We ran B3LYP-D4/C-PCM with no outer waters on the [Ga(C₅H₇O₂)(H₂O)₄]2+ cation in aqueous media (octahedral, singlet, ligand bound by 2 carbonyl O; ligand, in any protonation state: acetylacetonate) and found that its highest harmonic wavenumber is 3794 cm-1.

When the gas-phase dissociative electron attachment e⁻ + TiCl2(NMe2) → TiCl(NMe2) + Cl⁻ is calculated with ωB97M-V//ωB97X-D3(BJ) (remark: not checked against measurements), the thermochemical threshold energy at 0 K is 1.28 eV.

We ran PBE0-D3(BJ)/SMD//B3LYP-D4 on the wet-etch reaction in which HF in water breaks the Si-Si bond of silicon modeled as a Si(SiH₃)₂(OH)-SiH₃ cluster (2 further explicit waters, etchant at 1 mol/L, an alternative to the lowest path found, associative path) (remark: this method missed its lab check) and found that its Gibbs energy barrier at 25 °C (largest rise from the reactants or any minimum reached first) is 112.5 kJ/mol.

When a C atom (bonded to 3 H and Ga; one of 2 alike) of intact adsorbed GaMe3 on bare NiSi(010), in the setting Pnma, whose b is the shortest axis (coverage 0.89 per nm²) is calculated with RPBE ΔSCF on r²SCAN+rVV10 geometries (remark: not checked against measurements; the thin slab distorts; the surface is metastable, as it has a lower form; at best metastable, as a reacted form is lower), the core-level C 1s binding-energy shift (relative to C bonded to 3 H and Ga in gaseous GaMe3, after adding the adsorbate-free surface's work function) is -1.80 eV.